DFT results

With DFT-r2SCAN, we obtain for an O atom (neighbours In at 2.06 Å (which has 6 O), Zn at 2.12 Å (5 O), Zn at 2.17 Å (5 O), In at 2.19 Å (4 O); H at 2.17 Å; 2.17 Å from the defect) at an O vacancy with one H 2.3 Å away (charge -1; as H on metal; the missing O was bonded to 3 In and 1 Ga; the metals nearest to the vacant site are Ga at 1.8 Å, In at 2.1 Å, In at 2.3 Å, In at 2.7 Å and Zn at 3.0 Å) in In-Ga-Zn oxide (amorphous, 3:1:2 metal atomic ratio) (remark: such values missed their lab check; a learned potential made the glass; the structure isn't a minimum in HSE06; it may ionize in a larger cell; metals trap two of the electrons, and in HSE06 such forms are almost never as stable as charge +1; the sign means little, as η is near 1) a nuclear quadrupole coupling constant C_Q of ¹⁷O of -2.93 MHz and a quadrupole asymmetry parameter η of 0.99. With RPBE-D3//r2SCAN+rVV10, we obtain for CF2 adsorbed on chlorinated α-Al2O3(0001) bearing 5.1 terminal Cl and 5.1 bridging OH per nm² (0.73 intact molecules per nm²) (remark: not checked against measurements; at best metastable, as a reacted form is lower in r2SCAN+rVV10; a bond of the surface opens) a ΔE_ads (negative means binding) of -0.31 eV. Calculations on a Ga atom (bonded to 4 O and 1 H; to 4 O without the defect; 1.73 Å from the defect) at an O vacancy holding one H (charge +1; as H on metal; the missing O was bonded to 1 In and 2 Ga; nearest metals Ga at 1.7 Å, Ga at 2.1 Å, In at 2.5 Å, Ga at 3.0 Å and Zn at 3.6 Å) in In-Ga-Zn oxide (amorphous, 3:2:1 metal atomic ratio) with LAK on r2SCAN geometries (remark: such values missed their lab check; a learned potential made the glass) yield a ⁷¹Ga quadrupolar coupling constant C_Q of 17.2 MHz. With HSE06 ΔSCF on r2SCAN+rVV10 geometries, we obtain for a C atom (bonded to 3 H and N) of intact adsorbed HNEtMe on amorphous HfO2 surface at a coverage of 6.7 OH per nm² (areal coverage of 0.84 per square nanometer) (remark: its lab check passed, but had no case like this; one small patch, and a learned potential made the glass) a binding energy E_b of the carbon 1s level with respect to the vacuum level of the surface without adsorbates (calibrated to one measured line) of 290.50 eV.